Computed values

We ran DFT-r2SCAN on tetragonal Sr2HfPd3Sb4 in P-4m2, No. 115 and found that its ratio of absorption cross-section to particle volume for a small sphere suspended in water at wavelengths of 400 to 700 nm is 16 μm²/μm³ and its ratio of absorption cross-section to particle volume for a small sphere suspended in water at wavelengths of 700 to 1350 nm is 9.6 μm²/μm³.
We ran r2SCAN+rVV10 on tetragonal K4Ag3Br10 in I4/mmm, No. 139 and found that its ratio of absorption cross-section to particle volume for a small sphere suspended in water at wavelengths of 400 to 700 nm is 11 μm²/μm³ and its ratio of absorption cross-section to particle volume for a small sphere suspended in water at wavelengths of 700 to 1350 nm is 36 μm²/μm³.
When cubic MgIr2Si in Fm-3m, No. 225 is calculated with DFT-r2SCAN, the ratio of absorption cross-section to particle volume for a small sphere suspended in water at wavelengths of 400 to 700 nm is 14 μm²/μm³ and the ratio of absorption cross-section to particle volume for a small sphere suspended in water at wavelengths of 700 to 1350 nm is 5.7 μm²/μm³.
We ran DFT-r2SCAN on tetragonal Fe2Rh4ZnGa in P4/mmm, No. 123 and found that its ratio of absorption cross-section to particle volume for a small sphere suspended in water at wavelengths of 400 to 700 nm is 9.5 μm²/μm³ and its ratio of absorption cross-section to particle volume for a small sphere suspended in water at wavelengths of 700 to 1350 nm is 3.0 μm²/μm³.
When CaAuAs in P63/mmc is calculated with DFT-r2SCAN, the ratio of absorption cross-section to particle volume for a small sphere suspended in water at wavelengths of 400 to 700 nm is 11 μm²/μm³ and the ratio of absorption cross-section to particle volume for a small sphere suspended in water at wavelengths of 700 to 1350 nm is 2.8 μm²/μm³.
We ran DFT-r2SCAN on Ca3PdGa3 in C2/m and found that its ratio of absorption cross-section to particle volume for a small sphere suspended in water at wavelengths of 400 to 700 nm is 30 μm²/μm³ and its ratio of absorption cross-section to particle volume for a small sphere suspended in water at wavelengths of 700 to 1350 nm is 6.1 μm²/μm³.
We ran DFT-r2SCAN on orthorhombic SrCaGaSn in Amm2, No. 38 and found that its ratio of absorption cross-section to particle volume for a small sphere suspended in water at wavelengths of 400 to 700 nm is 15 μm²/μm³ and its ratio of absorption cross-section to particle volume for a small sphere suspended in water at wavelengths of 700 to 1350 nm is 5.1 μm²/μm³.
When tetragonal Ca2PdGa10 in I4/mmm, No. 139 is calculated with DFT-r2SCAN, the ratio of absorption cross-section to particle volume for a small sphere suspended in water at wavelengths of 400 to 700 nm is 11 μm²/μm³ and the ratio of absorption cross-section to particle volume for a small sphere suspended in water at wavelengths of 700 to 1350 nm is 5.3 μm²/μm³.
When orthorhombic NbW2Mo in Immm, No. 71 is calculated with DFT-r2SCAN, the ratio of absorption cross-section to particle volume for a small sphere suspended in water at wavelengths of 400 to 700 nm is 11 μm²/μm³ and the ratio of absorption cross-section to particle volume for a small sphere suspended in water at wavelengths of 700 to 1350 nm is 4.1 μm²/μm³.
When MgAg6In5 in C2/m is calculated with DFT-r2SCAN, the ratio of absorption cross-section to particle volume for a small sphere suspended in water at wavelengths of 400 to 700 nm is 9.5 μm²/μm³ and the ratio of absorption cross-section to particle volume for a small sphere suspended in water at wavelengths of 700 to 1350 nm is 2.1 μm²/μm³.
When tetragonal Sc2Rh4Ir2C in I4/mmm, No. 139 is calculated with DFT-r2SCAN, the ratio of absorption cross-section to particle volume for a small sphere suspended in water at wavelengths of 400 to 700 nm is 11 μm²/μm³ and the ratio of absorption cross-section to particle volume for a small sphere suspended in water at wavelengths of 700 to 1350 nm is 5.5 μm²/μm³.
We ran DFT-r2SCAN on hexagonal Sc3Mg3Pd2 in P-62m, No. 189 and found that its ratio of absorption cross-section to particle volume for a small sphere suspended in water at wavelengths of 400 to 700 nm is 26 μm²/μm³ and its ratio of absorption cross-section to particle volume for a small sphere suspended in water at wavelengths of 700 to 1350 nm is 4.7 μm²/μm³.
We ran DFT-r2SCAN on tetragonal Y4Ru3Au in P4/mmm, No. 123 and found that its ratio of absorption cross-section to particle volume for a small sphere suspended in water at wavelengths of 400 to 700 nm is 20 μm²/μm³ and its ratio of absorption cross-section to particle volume for a small sphere suspended in water at wavelengths of 700 to 1350 nm is 6.6 μm²/μm³.
We ran DFT-r2SCAN on Ca2Mg3Cu4 in C2/m and found that its ratio of absorption cross-section to particle volume for a small sphere suspended in water at wavelengths of 400 to 700 nm is 26 μm²/μm³ and its ratio of absorption cross-section to particle volume for a small sphere suspended in water at wavelengths of 700 to 1350 nm is 3.1 μm²/μm³.
When tetragonal Fe2RhAu in I4/mmm, No. 139 is calculated with DFT-r2SCAN, the ratio of absorption cross-section to particle volume for a small sphere suspended in water at wavelengths of 400 to 700 nm is 13 μm²/μm³ and the ratio of absorption cross-section to particle volume for a small sphere suspended in water at wavelengths of 700 to 1350 nm is 5.1 μm²/μm³.
When orthorhombic Sc2Au in Pnma, No. 62 is calculated with DFT-r2SCAN, the ratio of absorption cross-section to particle volume for a small sphere suspended in water at wavelengths of 400 to 700 nm is 17 μm²/μm³ and the ratio of absorption cross-section to particle volume for a small sphere suspended in water at wavelengths of 700 to 1350 nm is 5.3 μm²/μm³.
We ran DFT-r2SCAN on orthorhombic Sc6Ru5Zn in Immm, No. 71 and found that its ratio of absorption cross-section to particle volume for a small sphere suspended in water at wavelengths of 400 to 700 nm is 16 μm²/μm³ and its ratio of absorption cross-section to particle volume for a small sphere suspended in water at wavelengths of 700 to 1350 nm is 6.6 μm²/μm³.
We ran DFT-r2SCAN on Ba2CuZn7 in P-4m2 and found that its ratio of absorption cross-section to particle volume for a small sphere suspended in water at wavelengths of 400 to 700 nm is 22 μm²/μm³ and its ratio of absorption cross-section to particle volume for a small sphere suspended in water at wavelengths of 700 to 1350 nm is 4.2 μm²/μm³.
We ran DFT-r2SCAN on cubic CuAuSi in F-43m, No. 216 and found that its ratio of absorption cross-section to particle volume for a small sphere suspended in water at wavelengths of 400 to 700 nm is 36 μm²/μm³ and its ratio of absorption cross-section to particle volume for a small sphere suspended in water at wavelengths of 700 to 1350 nm is 0.73 μm²/μm³.
When monoclinic Au4GaGe in P2/m, No. 10 is calculated with DFT-r2SCAN, the ratio of absorption cross-section to particle volume for a small sphere suspended in water at wavelengths of 400 to 700 nm is 14 μm²/μm³ and the ratio of absorption cross-section to particle volume for a small sphere suspended in water at wavelengths of 700 to 1350 nm is 2.8 μm²/μm³.
When tetragonal PdPtIn2 in P4/mmm, No. 123 is calculated with DFT-r2SCAN, the ratio of absorption cross-section to particle volume for a small sphere suspended in water at wavelengths of 400 to 700 nm is 26 μm²/μm³ and the ratio of absorption cross-section to particle volume for a small sphere suspended in water at wavelengths of 700 to 1350 nm is 5.5 μm²/μm³.
When Sr2Ni3PtSn4 in P-4m2 is calculated with DFT-r2SCAN, the ratio of absorption cross-section to particle volume for a small sphere suspended in water at wavelengths of 400 to 700 nm is 28 μm²/μm³ and the ratio of absorption cross-section to particle volume for a small sphere suspended in water at wavelengths of 700 to 1350 nm is 6.1 μm²/μm³.
We ran DFT-r2SCAN on ScNb6Sn6 in P6/mmm and found that its ratio of absorption cross-section to particle volume for a small sphere suspended in water at wavelengths of 400 to 700 nm is 14 μm²/μm³ and its ratio of absorption cross-section to particle volume for a small sphere suspended in water at wavelengths of 700 to 1350 nm is 4.7 μm²/μm³.
We ran DFT-r2SCAN on cubic YbPdSb in F-43m, No. 216 and found that its ratio of absorption cross-section to particle volume for a small sphere suspended in water at wavelengths of 400 to 700 nm is 8.0 μm²/μm³ and its ratio of absorption cross-section to particle volume for a small sphere suspended in water at wavelengths of 700 to 1350 nm is 14 μm²/μm³.
When tetragonal YSc2Ag3 in P4/mmm, No. 123 is calculated with DFT-r2SCAN, the ratio of absorption cross-section to particle volume for a small sphere suspended in water at wavelengths of 400 to 700 nm is 30 μm²/μm³ and the ratio of absorption cross-section to particle volume for a small sphere suspended in water at wavelengths of 700 to 1350 nm is 9.3 μm²/μm³.
We ran DFT-r2SCAN on orthorhombic CePtSi2 in Cmcm, No. 63 and found that its ratio of absorption cross-section to particle volume for a small sphere suspended in water at wavelengths of 400 to 700 nm is 17 μm²/μm³ and its ratio of absorption cross-section to particle volume for a small sphere suspended in water at wavelengths of 700 to 1350 nm is 6.3 μm²/μm³.
When tetragonal ordered YSb0.8P0.2 in I4/mmm, No. 139 is calculated with r2SCAN+rVV10, the ratio of absorption cross-section to particle volume for a small sphere suspended in water at wavelengths of 400 to 700 nm is 12 μm²/μm³ and the ratio of absorption cross-section to particle volume for a small sphere suspended in water at wavelengths of 700 to 1350 nm is 4.7 μm²/μm³.
We ran DFT-r2SCAN on hexagonal ScHf3 in P6_3/mmc, No. 194 and found that its ratio of absorption cross-section to particle volume for a small sphere suspended in water at wavelengths of 400 to 700 nm is 12 μm²/μm³ and its ratio of absorption cross-section to particle volume for a small sphere suspended in water at wavelengths of 700 to 1350 nm is 5.3 μm²/μm³.
When Sr3La3MgTe8 in R-3m is calculated with r2SCAN+rVV10, the ratio of absorption cross-section to particle volume for a small sphere suspended in water at wavelengths of 400 to 700 nm is 3.0 μm²/μm³ and the ratio of absorption cross-section to particle volume for a small sphere suspended in water at wavelengths of 700 to 1350 nm is 2.0 μm²/μm³.
When cubic Pd3Sn2S2 in I2_13, No. 199 is calculated with DFT-r2SCAN, the ratio of absorption cross-section to particle volume for a small sphere suspended in water at wavelengths of 400 to 700 nm is 18 μm²/μm³ and the ratio of absorption cross-section to particle volume for a small sphere suspended in water at wavelengths of 700 to 1350 nm is 7.3 μm²/μm³.
When Ba2Pt6AsP in R-3m is calculated with DFT-r2SCAN, the ratio of absorption cross-section to particle volume for a small sphere suspended in water at wavelengths of 400 to 700 nm is 18 μm²/μm³ and the ratio of absorption cross-section to particle volume for a small sphere suspended in water at wavelengths of 700 to 1350 nm is 7.1 μm²/μm³.
We ran DFT-r2SCAN on tetragonal Ru4ZnSi3 in P4/mmm, No. 123 and found that its ratio of absorption cross-section to particle volume for a small sphere suspended in water at wavelengths of 400 to 700 nm is 11 μm²/μm³ and its ratio of absorption cross-section to particle volume for a small sphere suspended in water at wavelengths of 700 to 1350 nm is 13 μm²/μm³.